HSE06 ΔSCF gives an O atom (bonded to 1 Si at 1.60 Å and 1 Ga at 1.83 Å with an angle of 124°; 3.6 Å from the defect's centre; 0.7 Å into the amorphous SiO2 from the interface) at an N vacancy with added 2 H (charge +1; 0.3 Å into the amorphous SiO2 from the interface) in a stack of SiO2 on (1-100)-oriented GaN (remark: atoms' shifts narrowly missed their lab check; one small model of the interface; atoms move off their sites; a lower structure may be missing) an O 1s XPS peak shift toward higher binding energy from the average position inside the amorphous SiO2 before the defect is introduced of -0.81 eV.